DFT results

1. Pb6Cd2TeSSe6 (space group I4mm): DFT (PBEsol) (remark: doubtful: the cell and its end members may not have kept one structure) ΔE_mix vs. P4mm Pb3CdSSe3 and P4mm Pb3CdTeSe3 4.868 meV per atom